| formula | space group | system | method | electronic density of states near the Fermi level (within about 0.4 eV) [states/eV per atom] |
|---|---|---|---|---|
| Ta-Nb-Mo compound TaNb2Mo3 | Pmma, No. 51 | neutral antisite tantalum on the molybdenum sublattice (site 2 of 3), calculated in a cell of 24 atoms | r2SCAN meta-GGA | 0.772 |